Computed values

GaInMgCa in F-43m | DFT-r2SCAN | shear elastic modulus: 12.9 GPa | Young's modulus (Y): 35.3 GPa | Poisson's ratio: 0.36 | ρ: 4.44 g/cm³ | inverse volume compressibility: 43.2 GPa | universal anisotropic index: 0.05
Al3Pd2Sc in P6/mmm | DFT-r2SCAN | shear elastic modulus: 73.3 GPa | Young's modulus (Y): 185 GPa | Poisson's ratio: 0.26 | ρ: 5.65 g/cm³ | inverse volume compressibility: 127 GPa | universal anisotropic index: 0.11
Zr7S12 in P-1 | DFT-r2SCAN | shear elastic modulus: 36.6 GPa | Young's modulus (Y): 90.3 GPa | Poisson's ratio: 0.24 | ρ: 4.05 g/cm³ | inverse volume compressibility: 53.8 GPa | universal anisotropic index: 0.65
V2Se9 in C2/c | r²SCAN+rVV10 | shear elastic modulus: 7.9 GPa | Young's modulus (Y): 20.9 GPa | Poisson's ratio: 0.32 | ρ: 4.98 g/cm³ | inverse volume compressibility: 17.6 GPa | universal anisotropic index: 10
Pt3Ni in C2/m | DFT-r2SCAN | shear elastic modulus: 85.2 GPa | Young's modulus (Y): 229 GPa | Poisson's ratio: 0.34 | ρ: 18.6 g/cm³ | inverse volume compressibility: 243 GPa | universal anisotropic index: 0.42
LaTiSi in P4/nmm | DFT-r2SCAN | shear elastic modulus: 39.7 GPa | Young's modulus (Y): 98.4 GPa | Poisson's ratio: 0.24 | ρ: 5.09 g/cm³ | inverse volume compressibility: 61.9 GPa | universal anisotropic index: 0.42
FeMn3As4 in P2/m | DFT-r2SCAN | shear elastic modulus: 45.0 GPa | Young's modulus (Y): 114 GPa | Poisson's ratio: 0.27 | ρ: 6.45 g/cm³ | inverse volume compressibility: 81.5 GPa | universal anisotropic index: 0.51
SnHgTl2Se4 in I-42m | r²SCAN+rVV10 | shear elastic modulus: 14.7 GPa | Young's modulus (Y): 38.1 GPa | Poisson's ratio: 0.30 | ρ: 7.76 g/cm³ | inverse volume compressibility: 30.7 GPa | universal anisotropic index: 0.31 [lab value: density = 7.7871 g/cm³ (tetragonal, X-ray density)]